DFT results

We ran r²SCAN+rVV10 on rev-vdW-DF2 geometries on an ordered monolayer of the phosphonic acid C7H9O3P (R-PO(OH)2 → RPO3H* + ½ H2, R = benzyl) on bare Ru(0001) (4.54 molecules per nm², 2 per cell) (remark: this kind of calculation missed its lab check; such changes were mostly too negative) and found that its work function difference (coated minus uncoated) is -2.43 eV.
We ran PBEsol (partly with r²SCAN force constants) + T-matrix and Boltzmann transport on a Pt_{i} center in zinc blende InP (F-43m) (1e20 neutral defects per cm³ at 300 K, in the relaxation time approximation) (remark: the same calculation in r2SCAN missed its lab check; from a small supercell, whose images affect the defect strongly; rough, as an atom is too loosely held to be harmonic) and found that its phonon frequency at 50% thermal conductivity accumulation is 1.4 THz and its phonon mean free path ℓ at which the normalised accumulated κ is 50% is 82 nm.
We ran r2SCAN on a Zn atom (bonded to 3 O; to 4 O without the defect; 1.34 Å from the defect) at an O vacancy with one H 3.7 Å away (charge -1; as H on metal; the missing O was bonded to 4 Zn; the metals nearest to the vacant site are Zn at 1.3 Å, Zn at 1.7 Å, Zn at 1.7 Å, Zn at 2.8 Å and In at 3.3 Å) in indium zinc oxide (amorphous, 1 In per 3 Zn) (remark: not checked against measurements; a learned potential made the glass; it may ionize in a larger cell; metals trap two of the electrons, and in HSE06 such forms are almost never as stable as charge +1; includes a lasting rearrangement of the glass; without the cell's charged background, about 0.2 eV higher per unit of positive charge; with the core hole its sign may differ) and found that its initial-state zinc 1s core-electron binding energy minus its mean value in the film without defects is 0.65 eV and its initial-state zinc 1s core-electron binding energy minus that of the same atom without the defect is 0.67 eV.
We ran LAK on r²SCAN geometries on an O atom (bonded to 4 In; 3.30 Å from the defect) at an O vacancy (charge 0; the missing O was bonded to 3 In and 1 Zn; nearest metals Zn at 1.6 Å, In at 2.0 Å, In at 2.0 Å, In at 2.9 Å and In at 3.1 Å) in amorphous In-Zn oxide (In:Zn = 1:1) (remark: such values missed their lab check; a learned potential made the glass) and found that its C_Q(¹⁷O) is -3.07 MHz.